Ge on Ga's site with added H near the interface of SiO2 on the polar faces of GaN (3.2 Å into the GaN from its (0001) gallium-face interface with SiO₂ (interface 1)) was studied in r2SCAN (remark: one site in one model; not checked against measurements), where its E_bind(H) referenced to H interstitial 4.8 Å deep in GaN, EF at valence-band maximum of GaN, positive for binding equals 0.18 eV, its Eb (positive = bound) vs. H_i at 4.8 Å depth in GaN, EF = (EV + EC)/2 of GaN equals 0.18 eV and its hydrogen binding energy (> 0 if bound) relative to the interstitial 4.8 Å within GaN, EF at the CBM of GaN equals 0.38 eV.